Crystal	Case	Theory	Remark	Result
dissociation step *CCHCHCHC → *CHCHC + *CHC on the (10-11) facet of Ru	-	r²SCAN+rVV10//rev-vdW-DF2	the same calculation in rev-vdW-DF2 missed its lab check	activation energy from the adsorbed reactant 1.11 eV
dissociation of adsorbed AlCl2 into adsorbed AlCl and Cl on Mo(111)	-	r²SCAN+rVV10//rev-vdW-DF2	the same calculation in rev-vdW-DF2 missed its lab check	activation energy from the adsorbed reactant 0.20 eV
dissociation of adsorbed CCHCHC to adsorbed CHCHC and C on the Ir(111) surface with atomic oxygen preadsorbed at a coverage of 3.9 nm⁻²	surface cell area 1.03 nm²	optB88-vdW//rev-vdW-DF2	the same calculation in rev-vdW-DF2 missed its lab check on clean surfaces' barriers	activation energy from the adsorbed reactant 1.72 eV; reverse Ea relative to isolated adsorbed products 0.86 eV; transition-state destabilization relative to the clean surface, both energies referenced to the gas (positive = less stable) 0.52 eV
the reaction CO2* → CO* + O* on Rh(211) precovered with 15.0 O per nm²	1.07 nm² cell	optB88-vdW//rev-vdW-DF2	the same calculation in rev-vdW-DF2 missed its lab check on clean surfaces' barriers; the surface itself rearranges; the barrier may be too high, as the path starts above the reactants' lowest state; the layer rearranges into a higher form than its reference, and a lower one may exist; the search may have missed a lower arrangement of the layer	activation energy from the adsorbed reactant 2.67 eV